DFT results

Q: What does HSE06 on r2SCAN geometries give for a Ga atom (neighbours O at 1.82, 1.83 and 1.88 Å; nearest metal In at 3.12 Å; 1.8 Å from the defect) with the most spin in its sphere at an O vacancy holding one H (charge 0; as H on metal; the missing O was bonded to 2 In and 1 Ga; nearest metals Ga at 1.8 Å, In at 2.2 Å, In at 2.4 Å, Ga at 3.3 Å and Zn at 3.3 Å) in InGaZnO4 in a low-density amorphous state at 4.75 g/cm³ (remark: not checked against measurements; a learned potential made the glass; it may ionize in a larger cell; this method's Ga and In couplings were 30 to 70% too small in two measured radicals; the isotropic part lacks core polarization; this form is never the stable one in HSE06)?
A: The A_iso(⁶⁹Ga) is 2278 MHz, the ⁶⁹Ga hyperfine tensor principal component with the smallest absolute value is 2223 MHz, the ⁶⁹Ga hyperfine principal value (intermediate in magnitude) is 2225 MHz and the principal ⁶⁹Ga hyperfine coupling constant of largest magnitude is 2386 MHz.

Task: estimate the LAK on r2SCAN geometries result for a Ga atom (neighbours O at 1.85, 1.86 and 1.92 Å; nearest metal Ga at 3.02 Å; 1.77 Å from the defect) with the most spin in its sphere at an O vacancy (charge +1; the missing O was bonded to 2 Ga and 2 Zn; nearest metals Ga at 1.8 Å, Zn at 2.1 Å, Ga at 2.4 Å, Zn at 2.5 Å and Ga at 3.4 Å) in amorphous gallium-zinc oxide (2:1 Ga:Zn) (remark: not checked against measurements; a learned potential made the glass; the isotropic part lacks core polarization; this form is never the stable one in HSE06).
Answer: A_iso(⁶⁹Ga) 3176 MHz, ⁶⁹Ga hyperfine tensor principal component with the smallest absolute value 3093 MHz, ⁶⁹Ga hyperfine principal value (intermediate in magnitude) 3093 MHz and principal ⁶⁹Ga hyperfine coupling constant of largest magnitude 3341 MHz

Q: What does r2SCAN give for a Ga atom (neighbours O at 1.88, 1.90, 1.90, 1.99 and 2.07 Å; nearest metal Ga at 2.91 Å; 3.92 Å from the defect) at an O vacancy (charge +1; the missing O was bonded to 3 Ga; nearest metals Ga at 1.5 Å, Ga at 1.9 Å, Ga at 2.1 Å, Ga at 3.2 Å and Ga at 3.5 Å) in amorphous indium-gallium oxide (1:5 In:Ga) (remark: not checked against measurements; a learned potential made the glass; this method's Ga and In couplings were 30 to 70% too small in two measured radicals; the isotropic part lacks core polarization; this form is never the stable one in HSE06)?
A: The A_iso(⁶⁹Ga) is 41.5 MHz, the ⁶⁹Ga hyperfine tensor principal component with the smallest absolute value is 39.5 MHz, the ⁶⁹Ga hyperfine principal value (intermediate in magnitude) is 40.0 MHz and the principal ⁶⁹Ga hyperfine coupling constant of largest magnitude is 45.0 MHz.

Task: estimate the r2SCAN result for a Ga atom (neighbours O at 1.81, 1.84 and 1.86 Å; nearest metal Ga at 2.84 Å; 1.73 Å from the defect) with the most spin in its sphere at an O vacancy (charge +1; the missing O was bonded to 3 Ga; nearest metals Ga at 1.7 Å, Ga at 1.7 Å, Ga at 1.9 Å, Ga at 3.2 Å and Zn at 3.3 Å) in amorphous Ga-Zn oxide (Ga:Zn = 5:1) (remark: not checked against measurements; a learned potential made the glass; this method's Ga and In couplings were 30 to 70% too small in two measured radicals; the isotropic part lacks core polarization; this form is never the stable one in HSE06).
Answer: A_iso(⁶⁹Ga) 1690 MHz, ⁶⁹Ga hyperfine tensor principal component with the smallest absolute value 1627 MHz, ⁶⁹Ga hyperfine principal value (intermediate in magnitude) 1628 MHz and principal ⁶⁹Ga hyperfine coupling constant of largest magnitude 1815 MHz